NdTbCl3 [C2/m, #12] by r²SCAN+rVV10 => me* 1.80 mₑ